DFT results

HSE06 run on ordered Cd0.5Hg0.5S0.5Se0.5 (11-20) surface [P3m1, no. 156], 6.3 Å film finished: EA = 3.9 eV
r²SCAN run on TiSrO3 (10-11) surface [R-3, no. 148], 13.3 Å film finished: EA = 0.8 eV [experiment: TiSrO3 (Pm-3m): electron affinity = 3.9 eV]
LDA run on MnCs2Br6, slab cut parallel to the (111) plane, about 12 Å thick (on the ordered crystal's own axes), with Rb for the outermost Cs finished: EA = 5.2 eV
r²SCAN run on ordered Si0.5Sn0.5 (001) surface [Pnnm, no. 58], 10.6 Å film, hydrogen-capped finished: EA = 3.4 eV
GAM run on ZnSr2PAs (100) surface [Cmc2_1, no. 36], 4.2 Å film finished: EA = 2.7 eV
r²SCAN run on Li2TeF6 (10-11) surface [P-31m, no. 162], 9.6 Å film finished: EA = 2.9 eV
r²SCAN run on WNiO4 (010) surface [P2/c, no. 13], 16.9 Å film (remark: not the ground state) finished: EA = 6.1 eV
TASK run on PbMgBr4 [P2/m, no. 10], atomically thin sheet, 1 layer finished: EA = 2.5 eV
r²SCAN run on ordered MoSe1.6Te0.4, point defect V_Te^× (site 2 of 2) in a sheet, 30-atom cell (remark: doubtful) finished: EA = 4.5 eV
PBEsol run on Mg2HgZnS4 [I-42m], (100) surface, 11.3 Å film finished: EA = 4.0 eV
HISS run on P2WO8, Si substituting for P in a sheet, 1 in 6 (remark: doubtful) finished: EA = 8.6 eV
PBEsol+D3(BJ) run on MgGeO3 [P2_1/m, no. 11], atomically thin sheet, 2 layers finished: EA = 4.3 eV
r2SCAN+SOC run on HfCa2O4 (100) surface [Pbam, no. 55], 8.5 Å film finished: EA = 3.1 eV
rev-vdW-DF2 run on ordered WS1.5Te0.5 [C2/m, no. 12], atomically thin sheet, 2 layers finished: EA = 3.6 eV
PBEsol run on MgCdSTe [R3m], (11-20) surface, 4.3 Å film finished: EA = 3.4 eV
MVS run on B4PAs2Sb [R3m], (11-20) surface, 3.4 Å film finished: EA = 4.1 eV
HSE06 run on 3R-CuScO2 (11-20) surface, 6.4 Å film finished: EA = 1.5 eV
LDA run on MgCd3STe3 [P3m1], (11-20) surface, 4.5 Å film finished: EA = 3.3 eV
HSE12 run on GaAgP2Se6 [P-31c, no. 163], atomically thin sheet, 2 layers finished: EA = 4.2 eV
HISS run on Cd2Zn3S2Se3 [R3m], (11-20) surface, 4.0 Å film finished: EA = 3.2 eV
optB88-vdW run on CaNaP (110) surface [F-43m, no. 216], 4.7 Å film finished: EA = 2.7 eV
PBEsol run on InSbSe3, point defect V_Se^× (next to 3 In and 3 Sb) in a sheet, 20-atom cell finished: EA = 4.7 eV
HISS run on ScOCl [Pmmn], sheet, 2 layers finished: EA = 3.1 eV
PBEsol run on CrYLaN4 (110) surface [P2_1/m, no. 11], 7.6 Å film finished: EA = 2.5 eV
r²SCAN run on MnGdO3 (100) surface [Pnma, no. 62], 11.1 Å film (remark: not the ground state) finished: EA = 4.2 eV
HSE06 run on BiPbCsCl6 (11-20) surface [P312, no. 149], 11.0 Å film finished: EA = 3.4 eV
r2SCAN+D3(BJ)-ATM run on MoHfO4 (110) surface [I4_1/amd, no. 141], 7.0 Å film finished: EA = 2.7 eV
PBEsol run on MgAl2Se4, sheet finished: EA = 3.6 eV
SG4 run on In4NP2As (010) surface [Cm, no. 8], 10.1 Å film finished: EA = 4.4 eV
PBEsol run on CaAl2Te4 [I422], (100) surface, 12.0 Å film finished: EA = 3.9 eV
r²SCAN run on Bi3ScS6 (001) surface [P2_1/m, no. 11], 11.0 Å film finished: EA = 3.7 eV
r²SCAN run on AgTlS [Pnma], (010) surface, 8.7 Å film finished: EA = 3.6 eV